{"compound": "Ti₄CoBi₂", "space_group": "I4/mcm", "method": "r2SCAN, from the optical spectrum", "plasma frequency ω_p of the free electrons [eV]": 1.36}
{"compound": "Sc₅SbTe₅", "space_group": "C2/m", "method": "r2SCAN+rVV10, from the optical spectrum", "plasma frequency ω_p of the free electrons [eV]": 3.13}
{"compound": "Ta₄MoC₄", "space_group": "I4/m", "method": "r2SCAN, from the optical spectrum", "plasma frequency ω_p of the free electrons [eV]": 4.02}
{"compound": "MoSi2-type TaNi₂", "method": "r2SCAN, from the optical spectrum", "plasma frequency ω_p of the free electrons [eV]": 4.25}
{"compound": "Zr5Ge4", "space_group": "P41212", "method": "r2SCAN, from the optical spectrum", "plasma frequency ω_p of the free electrons [eV]": 1.98}
{"compound": "Hf₂Sb₃Te", "space_group": "Pnnm", "method": "r2SCAN+rVV10, from the optical spectrum", "plasma frequency ω_p of the free electrons [eV]": 2.11}
{"compound": "Ti₂CN", "space_group": "Imma", "method": "r2SCAN, from the optical spectrum", "plasma frequency ω_p of the free electrons [eV]": 5.73}
{"compound": "TiNb2C", "space_group": "Cmmm", "method": "r2SCAN, from the optical spectrum", "plasma frequency ω_p of the free electrons [eV]": 3.71}
{"compound": "SnSb₃", "space_group": "R3̄m", "method": "r2SCAN+rVV10, from the optical spectrum", "plasma frequency ω_p of the free electrons [eV]": 3.71}
{"compound": "rock-salt TbSb", "method": "r2SCAN, from the optical spectrum", "plasma frequency ω_p of the free electrons [eV]": 2.32}
{"compound": "Ba₄Sn₉Bi₃", "space_group": "P6₃/mmc", "method": "r2SCAN+rVV10, from the optical spectrum", "plasma frequency ω_p of the free electrons [eV]": 3.43}
{"compound": "Sc4SiTe3", "space_group": "P2/c", "method": "r2SCAN+rVV10, from the optical spectrum", "plasma frequency ω_p of the free electrons [eV]": 2.87}
{"compound": "TiNb₅", "space_group": "Cmmm", "method": "r2SCAN, from the optical spectrum", "plasma frequency ω_p of the free electrons [eV]": 6.35}
{"compound": "AlTa₃N₄", "space_group": "Pm3̄m", "method": "r2SCAN, from the optical spectrum", "plasma frequency ω_p of the free electrons [eV]": 8.96}
{"compound": "Mg₁₃Ir₃", "space_group": "R3̄c", "method": "r2SCAN, from the optical spectrum", "plasma frequency ω_p of the free electrons [eV]": 3.13}
{"compound": "antiperovskite Ti₃TlN", "method": "r2SCAN, from the optical spectrum", "plasma frequency ω_p of the free electrons [eV]": 1.08}
{"compound": "Ac5GeTe4", "space_group": "I4/m", "system": "wavelength: 555, thickness: 200", "method": "PBEsol, from the optical spectrum", "plasma frequency ω_p of the free electrons [eV]": 3.95}
{"compound": "MgZr₂N", "space_group": "R3̄m", "method": "r2SCAN, from the optical spectrum", "plasma frequency ω_p of the free electrons [eV]": 3.57}
{"compound": "Nb₅Si₃", "space_group": "I4/mcm", "method": "r2SCAN, from the optical spectrum", "plasma frequency ω_p of the free electrons [eV]": 3.71}
{"compound": "Nb4W3Mo2", "space_group": "P-3m1", "method": "r2SCAN, from the optical spectrum", "plasma frequency ω_p of the free electrons [eV]": 6.90}
{"compound": "NaSc₂S₃", "space_group": "P3̄m1", "method": "r2SCAN, from the optical spectrum", "plasma frequency ω_p of the free electrons [eV]": 3.11}
{"compound": "Fe₅SiB₂", "space_group": "I4/mcm", "method": "r2SCAN, from the optical spectrum", "plasma frequency ω_p of the free electrons [eV]": 4.01}
{"compound": "WAs₂", "space_group": "C2/m", "method": "r2SCAN, from the optical spectrum", "plasma frequency ω_p of the free electrons [eV]": 3.08}
{"compound": "Fe5Co4Ge", "space_group": "C2/m", "method": "r2SCAN, from the optical spectrum", "plasma frequency ω_p of the free electrons [eV]": 4.88}